Simulation summary

Formula; Space group; Case; Functional; Remark; Result
ordered HfTa0.5Nb0.5C2 (1 1 0); P4/mmm; slab thickness = 6.8 Å; PBE; doubtful; DOS near EF (about ±0.2 eV) 0.259 states/eV per atom
La3Pd3As4; I-43d; -; r2SCAN; -; DOS near EF (about ±0.4 eV) 0.755 states/eV per atom